Calculated properties

TASK gives face-centered tetragonal indium (remark: not checked against measurements) a Fermi surface area summed over both spins of 41.2 Å⁻², a mean Fermi velocity of 18.4 ×10⁵ m/s and a density of states at the Fermi level of 0.373 states/(eV atom).
transition-state theory on optB88-vdW//r²SCAN+rVV10 (no better than guessing on published processes) predicts that the initial uptake of methoxo(methyl)bis(methylcyclopentadienyl)hafnium after the inhibitor bis(dimethylamino)dimethylsilane (100 Pa; a layer with a one-molecule gap in each cell wherever it stays) on bare Cu(111) versus amorphous HfO2 with 6.7 OH per nm² (precursor at 10 Pa) (remark: r2SCAN+rVV10 missed its lab check on sticking probabilities; first steps on ideal surfaces, not a film's selectivity; one patch of a glass that a learned potential made; the limits are for a further step that takes 1 s or no time; this approach missed its lab check on selectivity; uptake on Cu(111) may be too high; uptake on HfO2 is rough) has a lower limit of log10 of the uptake rate on Cu(111) over that on HfO2 (150 °C) of -10.3, a lower limit of log10 of the uptake rate on Cu(111) over that on HfO2 (250 °C) of -9.7, a lower limit of log10 of the uptake rate on Cu(111) over that on HfO2 (350 °C) of -4.5, a upper limit of log10 of the uptake rate on Cu(111) over that on HfO2 (150 °C) of -2.1, a upper limit of log10 of the uptake rate on Cu(111) over that on HfO2 (250 °C) of 1.0 and a upper limit of log10 of the uptake rate on Cu(111) over that on HfO2 (350 °C) of 1.1.
r²SCAN gives an O vacancy near the monoclinic-HfO₂(001)/amorphous-SiO₂ interface (1.5 Å into the monoclinic HfO2 from interface 1, at a site bonded to 3 Hf) (remark: one site in one model; shallow levels aren't counted) a stable charge with the Fermi level at the VBM of monoclinic HfO2 of 2 e and a stable charge with the Fermi level at the CBM of monoclinic HfO2 of 0.00 e.
transition-state theory on optB88-vdW//r²SCAN+rVV10 (no better than guessing on published processes) predicts that the initial uptake of SiH2Cl2 with no inhibitor on Si0.5Ge0.5(100)-(2×1), with one H on each dimer atom versus amorphous Al2O3 with 7.2 OH per nm² (precursor at 10 Pa) (remark: r2SCAN+rVV10 missed its lab check on sticking probabilities; first steps on ideal surfaces, not a film's selectivity; one patch of a glass that a learned potential made; the limits are for a further step that takes 1 s or no time; the slab has a lower form; this approach missed its lab check on selectivity; uptake on Al2O3 may be too high) has a lower limit of log10 of the uptake rate on H-terminated SiGe over that on Al2O3 (400 °C) of -12.7, a lower limit of log10 of the uptake rate on H-terminated SiGe over that on Al2O3 (500 °C) of -11.3, a lower limit of log10 of the uptake rate on H-terminated SiGe over that on Al2O3 (600 °C) of -10.0, a upper limit of log10 of the uptake rate on H-terminated SiGe over that on Al2O3 (400 °C) of -9.9, a upper limit of log10 of the uptake rate on H-terminated SiGe over that on Al2O3 (500 °C) of -8.9 and a upper limit of log10 of the uptake rate on H-terminated SiGe over that on Al2O3 (600 °C) of -7.9.
r²SCAN predicts that substitutional Ce on the Hf site in monoclinic hafnium oxide (remark: this charge state isn't settled) has a distance from the Ce atom to its nearest neighbour, O (charge +2) of 2.13 Å, a displacement of the Ce atom from the lattice site (charge +2) of 0.21 Å, a distance from the Ce atom to its nearest neighbour, O (charge +1) of 2.13 Å and a displacement of the Ce atom from the lattice site (charge +1) of 0.07 Å.
transition-state theory on r²SCAN+rVV10 predicts that the reaction SiH3(NiPr2) → C6H16NSi* + H* (by C-H scission; SiH3(NiPr2) = (diisopropylamino)silane) at a full inhibitor layer of aniline (bound by aniline → C6H6N* + ½ H2; 5.4 per nm²), less one molecule per cell, on bare Cu(111) (1.48 nm² cell, gas at 10 Pa) (remark: not checked against measurements; with estimated vibrations) has a log10 of the prefactor of the reaction from the adsorbed state in s⁻¹ (250 °C) of 12.4 and a log10 of the rate constant of the reaction from the adsorbed state in s⁻¹ (250 °C) of -10.6.
LC-ωPBE-D3(BJ)/SMD//B3LYP-D4 predicts that Ge–Si bond cleavage by aqueous HF₂⁻ in Ge(OSiH₃)₂(SiH₃)-SiH₃ (a cluster model of SiGe beneath its native oxide) (3 further explicit waters, etchant at 1 mol/L, associative path) (remark: this method missed its lab check; no saddle was found, so a constrained structure stands in for it) has a Gibbs energy of the first transition state relative to the separated reactants (Ge-F forms, 25 °C) of 43.6 kJ/mol, a Gibbs energy of the second transition state relative to the separated reactants (Ge-Si breaks, 25 °C) of 159.3 kJ/mol and a Gibbs energy of the third transition state relative to the separated reactants (Ge-F forms and 2 H transfers, 25 °C) of 157.4 kJ/mol.
ωB97M(2) with measured sublimation enthalpies and rev-vdW-DF2's formation energy of the solid predicts that the reaction TiCpCl3(g) + 3/2 [AlCl3]2(g) + 9/2 H2(g) → TiAl(s) + AlCp(g) + AlCl3(g) + 9 HCl(g) (remark: the same calculation in ωB97M-V missed its lab check) has a reaction enthalpy at 298 K of 12.44 eV.
r²SCAN on PBEsol geometries predicts that randomly distributed C_Si substitutional defects in CoSi (cobalt monosilicide) (space group P2₁3) (3.1 per 100 lattice sites, or 6% of the Si sites) has a rough share of the projected density of states at the Fermi level (on Co) of 96 %, a rough share of the projected density of states at the Fermi level (on Si) of 3 % and a rough share of the projected density of states at the Fermi level (on C) of 0.0 %.
HSE gives Tc on Si's site in diamond cubic Si (space group Fd-3m) (in its lowest form at each charge) an isotropic principal value of the elastic dipole (positive if it expands the crystal) (charge +1, Fermi level at the valence band top) of 1.9 eV.
LAK on r²SCAN geometries gives an O atom (bonded to 1 Ga and 2 Zn; 2.90 Å from the defect) at an O vacancy (charge 0; the missing O was bonded to 2 In and 2 Zn; nearest metals In at 1.4 Å, Zn at 1.8 Å, Zn at 2.6 Å, In at 2.6 Å and Zn at 3.1 Å) in amorphous phase of In-Ga-Zn-O with 5:1:3 cation stoichiometry (remark: such values missed their lab check; a learned potential made the glass) a quadrupole coupling C_Q of ¹⁷O of 4.49 MHz.
CCSD(T)//ωB97X-D3(BJ) gives the gas-phase ion-pair formation e⁻ + Pd(allyl)H → Pd(allyl)⁺ + H⁻ + e⁻ (remark: not checked against measurements) a thermochemical threshold energy at 0 K of 8.40 eV.
ωB97M(2)//PBE0-D3(BJ) gives the gas-phase reaction InH2(OSiMe3) → InH + SiMe3(OH) (remark: not checked against measurements) an activation enthalpy at 298 K (one step) of 190.1 kJ/mol.
r²SCAN with HSE06 band edges gives substitutional Ce on the Ta site in B-tantalum pentoxide (in the growth that favours it most, with chemical potentials relative to the elements of -9.16 eV for Ce and -8.07 eV for Ta) (remark: the defect may not keep this charge in a larger cell; not checked against measurements) a formation energy with Fermi level at valence band top (charge -3) of 13.62 eV.
r²SCAN+rVV10 predicts that interstitial C at the coincidence interface of tetragonal MoSi2(110) with two sheets of graphene (one solute atom per 0.71 nm², matched at 4:13 surface cells, rotated by 13.9°, graphene strained by 2.1% and 1.8%) (remark: not checked against measurements; an idealized interface, with no sites tried inside the graphene) has a segregation energy from an interstitial site in bulk MoSi2 (negative if bound) (most stable site) of -4.03 eV.
HSE06+rVV10 on r²SCAN+rVV10 geometries predicts that one Sn atom on free-standing monolayer 1T-ZrS2 with one S vacancy in the upper face (where it lands from above, in a periodic sheet of 47 atoms) (remark: the spin state depends on the k-mesh) has a highest filled level relative to the vacuum (on the atom's side) of -5.16 eV and a lowest empty level relative to the vacuum (on the atom's side) of -4.87 eV.
DD-PBE0 on HSE06 geometries predicts that Ga on Si's site next to N on O's site in α-quartz SiO2 (space group P3221) (charge +1, spin 1/2, about C1 symmetry) has a net spin on all the Ga atoms of -0.01 electrons, a net spin on all the N atoms of 0.70 electrons, a net spin on all the O atoms of 0.29 electrons and a net spin on all the Si atoms of 0.01 electrons.
ωB97M-V//ωB97X-D3(BJ) predicts that the gas-phase EI fragmentation NiF₃ + e⁻ → [NiF₂]⁺ + F + 2e⁻ (remark: not checked against measurements) has a thermochemical threshold energy at 0 K of 14.08 eV.
r²SCAN + a Boltzmann size-effect model gives YPd2Si2 (space group I4/mmm) ((110) top surface, current in that plane and perpendicular to [1-11], single crystal with fully diffuse surfaces) (remark: not checked against measurements; its bulk resistivity comes from a calculation that missed its lab check) a square-wire resistivity at 295 K (5 nm wide) of 45.1 μΩ cm, a square-wire resistivity at 295 K (10 nm wide) of 31.1 μΩ cm and a square-wire resistivity at 295 K (20 nm wide) of 24.0 μΩ cm.
CCSD(T)//ωB97X-D3(BJ) predicts that the gas-phase dissociative ionization e⁻ + CH2CN → CN⁺ + CH2 + 2 e⁻ (parent molecule: cyanomethyl radical) (remark: not checked against measurements) has a thermochemical threshold energy at 0 K of 19.80 eV.
PBE0-D3(BJ)//ωB97X-D3(BJ) predicts that gaseous Ta(O)H (name: hydridooxotantalum) (remark: not checked against measurements) has an anion vertical detachment energy of 1.28 eV.
r²SCAN+rVV10 predicts that the reaction Ga* + 3 F* + Hacac(g) → Ga vacancy + GaF2(acac)(g) + HF(g) at a top Ga atom (originally bonded to 5 F) on GaF3(01-12) at its fivefold site (2.01 nm² cell) (remark: this method missed its lab check on which materials etch) has an overall reaction energy per atom removed of 3.66 eV.
r²SCAN+rVV10 predicts that anatase TiO2 with 3 Zr for Ti in 8 formula units (one quasi-random cell, stress-free, space group P2, the ideal anatase cell's axes a ≤ b) (remark: not checked against measurements; includes local shifts around the defects) has a mean polar displacement of Ti along a of 0.014 Å, a mean polar displacement of Ti along b of 0.014 Å and a mean polar displacement of Ti along c of 0.000 Å.
optB88-vdW//rev-vdW-DF2 predicts that the elementary step SiBr₂CH₃* → SiBrCH₃* + Br* on the Si-terminated (210) surface of TiSi (cell with b < c < a) (remark: the same calculation in rev-vdW-DF2 missed its lab check) has an activation barrier from the adsorbed reactant of 0.07 eV.